DFT results

- non-crystalline Ga2O3, Ga atom (bonded to 5 O at 1.85 to 1.97 Å), defect-free, quenched sample 2: r2SCAN with semicore states (remark: such values missed their lab check; a learned potential made the glass) ⁷¹Ga NMR quadrupolar coupling parameter C_Q -5.0 MHz
- SiH2Cl2* → SiH2Cl* + Cl* on the Si-terminated Mo3Si(110) surface: optB88-vdW//rev-vdW-DF2 (remark: not checked against measurements) ΔrE for separately adsorbed species 0.04 eV
- dissociation step Mo(NH3)(CO)4(ad) → Mo(NH3)(CO)3(ad) + CO(ad) on β-Mo2N(001) with mixed Mo/N termination: optB88-vdW//rev-vdW-DF2 (remark: the same calculation in rev-vdW-DF2 missed its lab check; only an estimate, as no saddle converged) reaction barrier measured from the adsorbed reactant 0.32 eV
- [In(C3H5O3)(H2O)4]2+ cation in aqueous media, octahedral, singlet, ligand bound by 1 alcohol OH and 1 carboxyl O, protonated at coordinated alcohol O; ligand, in any protonation state: L-lactate: ωB97M-V/SMD//B3LYP-D4 with no outer waters Wiberg bond index between In and the carboxyl O of the ligand 0.42, Wiberg bond order from In to the ligand's alcohol OH 0.30, smallest In–O(water) Wiberg bond index (WBI) 0.31, maximum In–OH₂ Wiberg bond index 0.33
- an adlayer of CO on Co/Si-terminated CoSi(100), 1.17 nm² cell: rev-vdW-DF2 φ (coverage 0.9 nm⁻²) 5.02 eV, q_Bader per adsorbate (average, 0.9 nm⁻²) -0.23 e, φ (coverage 3.4 nm⁻²) 5.53 eV, q_Bader per adsorbate (average, 3.4 nm⁻²) -0.22 e, φ (coverage 5.1 nm⁻²) 5.75 eV, q_Bader per adsorbate (average, 5.1 nm⁻²) -0.21 e
- a-SiO2 with a surface OH coverage of 4.1 per nm², reaction C5H13O2Si* + H2 → C5H14O2Si + H* at a full inhibitor layer of trimethoxy(propyl)silane (bound by Si(nPr)(OMe)3 + H* → SiC5H13O2* + CH4O; 2.8 per nm²), 1.45 nm² cell, gas at 10 Pa: transition-state theory on rev-vdW-DF2//r2SCAN+rVV10 (remark: r2SCAN+rVV10 missed its lab check on layers' densities and losses; one patch of a glass that a learned potential made; the loss may only thin the layer; the slab has a lower form) log10 of net reaction events per site per second at 150 °C, disregarding competing reactions -28.4, log10 of net reaction events per site per second at 250 °C, disregarding competing reactions -22.6, log10 of net reaction events per site per second at 350 °C, disregarding competing reactions -18.6, log10 of net reaction events per site per second at 450 °C, disregarding competing reactions -15.8
- gas-phase reaction Ga(NiPr2)3 → Ga(NHiPr)(NiPr2)2 + propene: transition-state theory on PBE0-D3(BJ) (remark: not checked against measurements) log10 k∞ (s⁻¹) at 200 °C -15.8, log10 k∞ (s⁻¹) at 300 °C -10.7, log10 k∞ (s⁻¹) at 400 °C -7.1
- HfZrO4 (space group Cmmm), Co on Zr's site: r²SCAN QTAIM charge of the Co atom with the defect in the +2 charge state 1.80 e, QTAIM charge of the Co atom with the defect in the +1 charge state 1.79 e, QTAIM charge of the Co atom with the defect in the 0 charge state 1.72 e, QTAIM charge of the Co atom with the defect in the -2 charge state 1.42 e, QTAIM charge of the Co atom with the defect in the -3 charge state 1.00 e
- reduced-density amorphous InGaZnO4 (ρ = 5.53 g cm⁻³), Ga atom (neighbours O at 1.84, 1.87 and 1.87 Å; nearest metal Zn at 2.56 Å; 2.09 Å from the defect) with the most spin in its sphere at an O vacancy (charge +1; the missing O was bonded to 2 Ga and 2 Zn; nearest metals Zn at 1.8 Å, Ga at 2.1 Å, Ga at 2.4 Å, Zn at 2.6 Å and Ga at 3.1 Å): r²SCAN (remark: a learned potential made the glass; this form is never the stable one in HSE06) Ns↑ − Ns↓ in the atom's PAW sphere 0.072 electrons, atomic p spin population (PAW sphere) 0.100 electrons, nd↑ − nd↓ in the atom's PAW sphere 0.013 electrons
- Pca21-phase HfO2 in which Si fills adjacent cation planes normal to a in turn, on 12.5% of the cation sites, stress-free, Hf28Si4O64 cell, single domain, axis 1 the long one and 3 along the polarization as counted from fluorite: r2SCAN+rVV10 (remark: not checked against measurements) d33 -1.8 pm/V, d31 -2.5 pm/V, d32 -1.7 pm/V, d15 -2.6 pm/V, d24 8.4 pm/V, d33,f (clamped film, along c) -3.12 pm/V
- hydrogen interstitial close to the amorphous Al2O3/amorphous InGaZnO4 interface, 1.7 Å into the amorphous InGaZnO4 from interface 1, bonded to 1 O at charge +1, bonded to 1 Ga + 1 In at charge -1, Fermi level at the VBM of amorphous InGaZnO4, against H2 molecules: r²SCAN (remark: one site in one model; not checked against measurements) formation energy of the +1 charge state -2.25 eV
- one S atom on ML h-BN (freestanding, no defects): rev-vdW-DF2 on r2SCAN+rVV10 geometries (remark: r2SCAN+rVV10 missed the one such barrier measured; bonds of the sheet break open; partly strain, at r2SCAN+rVV10's lattice constant) TS energy for crossing the sheet (free-atom reference) 5.29 eV
- Cu (space group Fm-3m, No. 225), H adatom on the (111) surface, unreconstructed, with the A step (close-packed, with a square microfacet), on the vicinal (557) surface with terraces 12.4 Å wide, one H per 7.6 Å of step, with H at the step, in an hcp hollow, bonded to 2 Cu of the step's edge and 1 Cu of the terrace: PBEsol (remark: not checked against measurements) ΔE vs. lowest-energy terrace site -0.07 eV
- gaseous CF2, name: difluorocarbene: ωB97M-V without VV10//ωB97X-D3(BJ) total dipole moment 0.57 D, mean electronic polarisability at zero frequency 2.49 Å3
- the gas-phase dissociation SiBrI2⁺ → SiI2⁺ + Br: ωB97M-V//ωB97X-D3(BJ) (remark: not checked against measurements) 0 K dissociation energy 3.57 eV
- zinc-blende GeSi (space group F-43m), interstitial Ni, ordered model, neutral: r2SCAN + T-matrix (remark: not checked against measurements; the real, disordered material conducts heat much less well; rough, as an atom is too loosely held to be harmonic) phonon frequency at the scattering resonance 1.7 THz